orthorhombic Cu₂SrO₃ in Cmmm, #65, +2.4% shear, axes [001] and [010]
functional: r²SCAN
calculated band gap: 0.00 eV

trigonal Cd₅BeO₆ in P3m1, #156
functional: HSE
calculated band gap: 1.32 eV

hexagonal ordered La₂In₀.₅Ga₀.₅N in P-6m2, #187, using the Sc₄InGaN₂ cell parameters
functional: HSE
calculated band gap: 0.00 eV

NaMg4PAs2 in P4/mmm
functional: DFT-LDA
calculated band gap: 0.65 eV